Calculated properties

Crystal  Symmetry  System  Theory  Remark  Result
(001) tetragonal Sc4PdZn3 surface  P4/mmm, #123  -  r²SCAN  -  surface energy σ 1.60 J/m²
monoclinic AlWO4  C2/m, #12  -  Meep, on r2SCAN+U with the gap of HSE06  -  WGP extinction ratio at 365 nm 1.3 dB; pass-axis transmittance of the wire grid at 365 nm 95 %
Mg2CdZn2Te5  I-4m2  -  strained cells' levels (r2SCAN, without spin-orbit coupling)  -  electron DP constant 4.7 eV
(130) orthorhombic Hf2ZrN4 surface  Cmcm, #63  -  r²SCAN  -  surface energy σ 1.76 J/m²
monoclinic Ti6BN3  P2_1/m, #11  -  r²SCAN  -  absorption length at 30.4 nm (TDDFT) 8.4 nm; absorption length at 58.4 nm (TDDFT) 9.4 nm; TDDFT reflectance at 30.4 nm 2.14 %; TDDFT reflectance at 58.4 nm 12.8 %
monoclinic Tl2Sn2S5  C2/c, #15  wavelength: 355, thickness: 2000, diameter: 80, bias: 5, gap: HSE06, bands: semilocal, electron mobility: 20, hole mobility: 1.5, permittivity: 10, shift: 0.7  a device simulation on DFT inputs  with an input set by hand  electron drift mobility in the photodiode 20.0 cm²/(V s); μ_p in the photodiode 1.5 cm²/(V s)
tetragonal Cs2PtI4  P4/mmm, #123  -  G0W0 with spin-orbit coupling  -  calculated energy gap 3.07 eV
(100) tetragonal La2MgIn8 surface  P4/mmm, #123  -  r²SCAN  -  surface energy σ 0.73 J/m²